{"compound": "tetragonal KLaF4 (potassium lanthanum fluoride)", "space_group": "P4/mmm", "method": "r²SCANh", "calculated bandgap energy [eV]": 8.62}
{"compound": "hexagonal KPtSb", "space_group": "P-6m2", "method": "DFT (r2SCAN)", "calculated bandgap energy [eV]": 0.00}
{"compound": "rhombohedral Ba3LaAs3", "space_group": "R3c", "method": "hybrid DFT (HSE06)", "calculated bandgap energy [eV]": 1.40}
{"compound": "ScBe2CN", "space_group": "P3m1", "method": "hybrid DFT (HSE06)", "calculated bandgap energy [eV]": 1.34}
{"compound": "cubic CsBrCl2 (cesium dichlorobromide)", "space_group": "Pa-3", "method": "hybrid DFT (HSE06)", "calculated bandgap energy [eV]": 4.01}
{"compound": "TlBiO2", "space_group": "P4mm", "method": "HSE06+D3", "calculated bandgap energy [eV]": 1.91}
{"compound": "hexagonal Ca2CuZn2As3", "space_group": "P63/mmc", "method": "DD-RSH-CAM with spin-orbit coupling", "calculated bandgap energy [eV]": 0.85}
{"compound": "tetragonal GdNb2Mo3H4", "space_group": "P4/mmm", "method": "DFT (r2SCAN)", "calculated bandgap energy [eV]": 0.00}
{"compound": "trigonal CsAs3O6", "space_group": "P-3m1", "method": "hybrid DFT (HSE06)", "calculated bandgap energy [eV]": 3.41}
{"compound": "Ca4TiN4", "space_group": "P-1", "method": "hybrid DFT (HSE06)", "calculated bandgap energy [eV]": 2.48}
{"compound": "RbTlCl4", "space_group": "I41/a", "method": "r²SCAN+rVV10", "calculated bandgap energy [eV]": 2.85}
{"compound": "PbBi2Te2S2", "space_group": "R-3m", "method": "HSE06 with spin-orbit coupling", "calculated bandgap energy [eV]": 0.16}